Formula; Space group; Case; Functional; Remark; Result
nitrogen-deficient layered hexagonal GaN (no buckling allowed) with Be at a cation fraction of 18.8% compensated by vacancies at 6.25% of the nitrogen positions; -; zero pressure, one Ga39Be9N45 SQS; r²SCAN+rVV10; not checked against measurements; "lattice constant a 3.274 Å; lattice constant c 4.546 Å"
cubic zinc-blende GaN with 33.3% of the cations substituted by Zn and 16.7% by Nb; -; zero pressure, one Ga24Zn16Nb8N48 SQS; PBEsol; not checked against measurements; lattice constant a 4.578 Å
wurtzite Al0.67Sc0.33N doped with 8.33% Ga on the cation sites; -; (0001) film, +2% biaxial strain, one Al28Sc16Ga4N48 SQS; PBEsol; not checked against measurements; "lattice constant a 3.337 Å; lattice constant c 4.853 Å"
rock salt AlN with Mg on 8.33% of the cation sites and Zr on 8.33% of the cation sites; -; stress-free, one quasi-random Al40Mg4Zr4N48 cell; PBEsol; not checked against measurements; lattice constant a 4.132 Å
Pca2₁ ZrO2 with 12.5% La on cation sites, compensated by vacancies on 3.12% of O sites; -; (001) film, 0% biaxial strain, one Zr28La4O62 SQS; PBEsol; "not checked against measurements; the polar phase is strongly distorted"; "lattice constant a 5.257 Å; lattice constant b 5.127 Å; lattice constant c 5.181 Å"
wurtzite GaN doped with 8.33% B on the cation sites; -; zero pressure, one Ga44B4N48 SQS; r2SCAN; not checked against measurements; "lattice constant a 3.132 Å; lattice constant c 5.103 Å"
hexagonal BaZrSe3; P63/mmc; -; r2SCAN; without dispersion, so weakly bound layers or chains may lie too far apart; "lattice constant a 7.210 Å; lattice constant c 6.433 Å"
Pca2₁ Hf0.5Zr0.5O2 with 3.12% Mg on cation sites, compensated by vacancies on 1.56% of O sites; -; (111) film, 0% biaxial strain, one Zr16Hf15MgO63 SQS; r²SCAN+rVV10; not checked against measurements; "lattice constant a 5.242 Å; lattice constant b 5.046 Å; lattice constant c 5.072 Å"